DFT results

* dried amorphous SiO2, with strained, exposed Si and 1.4 free OH per nm², tricarbonyl(trimethylenemethane)ruthenium adsorbed on a full inhibitor layer of (dimethylamino)trimethylsilane (bound by SiMe3(NMe2) → SiC3H9* + C2H6N*; 0.7 per nm²), 1.45 nm² cell, gas at 10 Pa: transition-state theory on ωB97M-V//r2SCAN+rVV10 (remark: not checked against measurements; one patch of a glass that a learned potential made; the slab has a lower form; with estimated vibrations) log10 of the equilibrium fractional coverage by the intact molecule, ignoring reactions (250 °C) -6.7
* Cu (100), bare, MoCl5 adsorbed on a full inhibitor layer of (dimethylamino)trimethylsilane (bound by SiMe3(NMe2) → SiC5H14N* + ½ H2; 2.0 per nm²), 1.01 nm² cell, gas at 10 Pa: transition-state theory on optB88-vdW//r2SCAN+rVV10 (remark: not checked against measurements; the adsorbed precursor is ionized, so this holds only at about one per cell; with estimated vibrations) log10 of the equilibrium fractional coverage by the intact molecule, ignoring reactions (400 °C) -1.2